First-principles data

anatase titanium(IV) oxide [I4$_1$/amd], Cr replacing Ti (Cr$_{\mathrm{Ti}}$), charge +2, spin 1, about Cs symmetry, nucleus: Cr with 6 O at 1.62 to 2.06 Å, part of the defect and with the most spin; DD-PBE0 on HSE06 geometries (remark: a lower, rearranged state exists; the ground state is unsure); net spin on the atom (in its Voronoi cell) 1.040 electrons
amorphous mixed oxide of indium, gallium and zinc in the atomic proportions 3:1:1, O atom (bonded to 2 Ga and 1 Zn; 2.88 Å from the defect) at an O vacancy with one H 2.2 Å away (charge -1; as H on metal; the missing O was bonded to 4 In; the metals nearest to the vacant site are In at 1.8 Å, In at 2.0 Å, In at 2.4 Å, In at 2.6 Å and In at 3.7 Å); LAK on r2SCAN geometries (remark: such values missed their lab check; a learned potential made the glass; it may ionize in a larger cell; metals trap two of the electrons, and in HSE06 such forms are almost never as stable as charge +1); quadrupole coupling C_Q of ¹⁷O 3.91 MHz